First-principles data

- La2Zn17 (R-3m), r2SCAN structure: LAK + Boltzmann transport with a constant mean free path (remark: the same calculation in r2SCAN missed its lab check) ordinary R_H at 295 K (H ∥ a, low-field limit, negative if electron-like) 1.74 ×10⁻¹⁰ m³/C, normal Hall coefficient at 295 K in a weak magnetic field parallel to c (negative for n-type conduction) 3.81 ×10⁻¹⁰ m³/C, directional mean of the ordinary Hall coefficient for ω_cτ ≪ 1 at 295 K (R_H < 0 for electrons) 2.43 ×10⁻¹⁰ m³/C
- alpha-calcium digermanide, r²SCAN geometry: r2SCAN + Boltzmann transport with a constant mean free path (remark: this method missed its lab check; the mean Hall coefficient's sign depends on the scattering that is assumed) ordinary R_H at 295 K (H ∥ a, low-field limit, negative if electron-like) -82.4 ×10⁻¹⁰ m³/C, normal Hall coefficient at 295 K in a weak magnetic field parallel to c (negative for n-type conduction) -50.3 ×10⁻¹⁰ m³/C, directional mean of the ordinary Hall coefficient for ω_cτ ≪ 1 at 295 K (R_H < 0 for electrons) -71.7 ×10⁻¹⁰ m³/C
- L12 Pd3Ti, r²SCAN geometry: LAK + Boltzmann transport with a constant relaxation time (remark: the same calculation in r2SCAN missed its lab check on Hall coefficients for a constant mean free path; the mean Hall coefficient's sign depends on the scattering that is assumed) ordinary low-field Hall coefficient R_H at 295 K (negative for electrons) 16.4 ×10⁻¹⁰ m³/C
- Ag3BO3 (R32), r2SCAN structure: r2SCAN + Boltzmann transport with a constant mean free path (remark: this method missed its lab check; the lattice has imaginary phonons at 295 K in one or more functionals; a component's sign depends on the scattering that is assumed; the bands' parts of the mean Hall coefficient nearly cancel, so unequal scattering could change even its sign) ordinary R_H at 295 K (H ∥ a, low-field limit, negative if electron-like) 15.8 ×10⁻¹⁰ m³/C, normal Hall coefficient at 295 K in a weak magnetic field parallel to c (negative for n-type conduction) -75.2 ×10⁻¹⁰ m³/C, directional mean of the ordinary Hall coefficient for ω_cτ ≪ 1 at 295 K (R_H < 0 for electrons) -14.6 ×10⁻¹⁰ m³/C
- PdSbSe (P213), r2SCAN structure: r2SCAN + spin-orbit coupling + Boltzmann transport with a constant mean free path (remark: the same calculation in r2SCAN missed its lab check; the mean Hall coefficient's sign depends on the scattering that is assumed) ordinary low-field Hall coefficient R_H at 295 K (negative for electrons) 4.70 ×10⁻¹⁰ m³/C
- cubic Sr-Mg compound SrMg (Pm-3m): PBEsol + Boltzmann transport with electron-phonon scattering (remark: the same calculation in r2SCAN missed its lab check on Hall coefficients for a constant mean free path) ordinary low-field Hall coefficient R_H at 295 K (negative for electrons) 3.03 ×10⁻¹⁰ m³/C, lattice-scattering-limited Hall mobility at 295 K 14 cm²/Vs
- orthorhombic ScNiSi3 (scandium nickel silicide) (Cmmm), relaxed using the r2SCAN functional, c the shortest axis and b the longest: HSE06 + Boltzmann transport with a constant relaxation time (remark: the same calculation in r2SCAN missed its lab check on Hall coefficients for a constant mean free path; a component's sign depends on the scattering that is assumed; so anisotropic that a polycrystal's value can lie far from the mean) ordinary R_H at 295 K (H ∥ a, low-field limit, negative if electron-like) 0.285 ×10⁻¹⁰ m³/C, normal Hall coefficient at 295 K (low field along b, negative for n-type conduction) 2.29 ×10⁻¹⁰ m³/C, normal Hall coefficient at 295 K in a weak magnetic field parallel to c (negative for n-type conduction) 0.909 ×10⁻¹⁰ m³/C, directional mean of the ordinary Hall coefficient for ω_cτ ≪ 1 at 295 K (R_H < 0 for electrons) 1.16 ×10⁻¹⁰ m³/C
- ScGe2 (Cmcm), axes c < a < b: r2SCAN + Boltzmann transport with electron-phonon scattering (remark: this method missed its lab check on Hall coefficients for a constant mean free path; so anisotropic that a polycrystal's value can lie far from the mean) ordinary R_H at 295 K (H ∥ a, low-field limit, negative if electron-like) 0.321 ×10⁻¹⁰ m³/C, normal Hall coefficient at 295 K (low field along b, negative for n-type conduction) -0.039 ×10⁻¹⁰ m³/C, normal Hall coefficient at 295 K in a weak magnetic field parallel to c (negative for n-type conduction) 1.71 ×10⁻¹⁰ m³/C, directional mean of the ordinary Hall coefficient for ω_cτ ≪ 1 at 295 K (R_H < 0 for electrons) 0.664 ×10⁻¹⁰ m³/C, μ_Hall (295 K, e-ph scattering only, from direction-averaged quantities) 3.5 cm²/Vs
- KAu4Sn6 (Fddd), r2SCAN structure, axes a < b < c: r2SCAN + Boltzmann transport with a constant relaxation time (remark: this method missed its lab check on Hall coefficients for a constant mean free path; so anisotropic that a polycrystal's value can lie far from the mean) ordinary R_H at 295 K (H ∥ a, low-field limit, negative if electron-like) 7.84 ×10⁻¹⁰ m³/C, normal Hall coefficient at 295 K (low field along b, negative for n-type conduction) 11.0 ×10⁻¹⁰ m³/C, normal Hall coefficient at 295 K in a weak magnetic field parallel to c (negative for n-type conduction) 1.76 ×10⁻¹⁰ m³/C, directional mean of the ordinary Hall coefficient for ω_cτ ≪ 1 at 295 K (R_H < 0 for electrons) 6.88 ×10⁻¹⁰ m³/C
- orthorhombic Mg-Hg compound Mg2Hg (Pnma), crystal structure from r2SCAN, cell edges b, a, c in order of increasing length: r2SCAN + spin-orbit coupling + Boltzmann transport with a constant mean free path (remark: the same calculation in r2SCAN missed its lab check; the mean Hall coefficient's sign depends on the scattering that is assumed) ordinary R_H at 295 K (H ∥ a, low-field limit, negative if electron-like) 0.846 ×10⁻¹⁰ m³/C, normal Hall coefficient at 295 K (low field along b, negative for n-type conduction) -3.49 ×10⁻¹⁰ m³/C, normal Hall coefficient at 295 K in a weak magnetic field parallel to c (negative for n-type conduction) 0.754 ×10⁻¹⁰ m³/C, directional mean of the ordinary Hall coefficient for ω_cτ ≪ 1 at 295 K (R_H < 0 for electrons) -0.630 ×10⁻¹⁰ m³/C
- tetragonal SrRu2Ge2 (strontium ruthenium germanide) (I4/mmm), r²SCAN geometry: r2SCAN + spin-orbit coupling + Boltzmann transport with a constant mean free path (remark: the same calculation in r2SCAN missed its lab check; the mean Hall coefficient's sign depends on the scattering that is assumed) ordinary R_H at 295 K (H ∥ a, low-field limit, negative if electron-like) -9.79 ×10⁻¹⁰ m³/C, normal Hall coefficient at 295 K in a weak magnetic field parallel to c (negative for n-type conduction) 5.97 ×10⁻¹⁰ m³/C, directional mean of the ordinary Hall coefficient for ω_cτ ≪ 1 at 295 K (R_H < 0 for electrons) -4.54 ×10⁻¹⁰ m³/C
- anti-ThCr2Si2-type BiLa2O2, r²SCAN geometry: r2SCAN + Boltzmann transport with a constant relaxation time (remark: this method missed its lab check on Hall coefficients for a constant mean free path; so anisotropic that a polycrystal's value can lie far from the mean; numerically unsure, as it hardly conducts in one direction) ordinary R_H at 295 K (H ∥ a, low-field limit, negative if electron-like) 14.2 ×10⁻¹⁰ m³/C, normal Hall coefficient at 295 K in a weak magnetic field parallel to c (negative for n-type conduction) 0.289 ×10⁻¹⁰ m³/C, directional mean of the ordinary Hall coefficient for ω_cτ ≪ 1 at 295 K (R_H < 0 for electrons) 9.58 ×10⁻¹⁰ m³/C
- PdAl (P213), r2SCAN structure: LAK + Boltzmann transport with a constant relaxation time (remark: the same calculation in r2SCAN missed its lab check on Hall coefficients for a constant mean free path) ordinary low-field Hall coefficient R_H at 295 K (negative for electrons) 2.19 ×10⁻¹⁰ m³/C
- Li2Sb (P-62c), r2SCAN structure: r2SCAN + spin-orbit coupling + Boltzmann transport with a constant relaxation time (remark: the same calculation in r2SCAN missed its lab check on Hall coefficients for a constant mean free path; a component's sign depends on the scattering that is assumed; may not be converged; so anisotropic that a polycrystal's value can lie far from the mean) ordinary R_H at 295 K (H ∥ a, low-field limit, negative if electron-like) 8.05 ×10⁻¹⁰ m³/C, normal Hall coefficient at 295 K in a weak magnetic field parallel to c (negative for n-type conduction) 193 ×10⁻¹⁰ m³/C, directional mean of the ordinary Hall coefficient for ω_cτ ≪ 1 at 295 K (R_H < 0 for electrons) 69.8 ×10⁻¹⁰ m³/C
- h-zirconium ruthenium phosphide, r²SCAN geometry: HSE06 + Boltzmann transport with a constant mean free path (remark: the same calculation in r2SCAN missed its lab check; a component's sign depends on the scattering that is assumed; so anisotropic that a polycrystal's value can lie far from the mean) ordinary R_H at 295 K (H ∥ a, low-field limit, negative if electron-like) 1.61 ×10⁻¹⁰ m³/C, normal Hall coefficient at 295 K in a weak magnetic field parallel to c (negative for n-type conduction) 11.7 ×10⁻¹⁰ m³/C, directional mean of the ordinary Hall coefficient for ω_cτ ≪ 1 at 295 K (R_H < 0 for electrons) 4.98 ×10⁻¹⁰ m³/C
- orthorhombic Zr2CuSi4 (zirconium copper silicide) (Cmcm), relaxed using the r2SCAN functional, c the shortest axis and b the longest: r2SCAN + spin-orbit coupling + Boltzmann transport with a constant relaxation time (remark: the same calculation in r2SCAN missed its lab check on Hall coefficients for a constant mean free path; a component's sign depends on the scattering that is assumed; so anisotropic that a polycrystal's value can lie far from the mean) ordinary R_H at 295 K (H ∥ a, low-field limit, negative if electron-like) 8.02 ×10⁻¹⁰ m³/C, normal Hall coefficient at 295 K (low field along b, negative for n-type conduction) -0.623 ×10⁻¹⁰ m³/C, normal Hall coefficient at 295 K in a weak magnetic field parallel to c (negative for n-type conduction) 11.7 ×10⁻¹⁰ m³/C, directional mean of the ordinary Hall coefficient for ω_cτ ≪ 1 at 295 K (R_H < 0 for electrons) 6.38 ×10⁻¹⁰ m³/C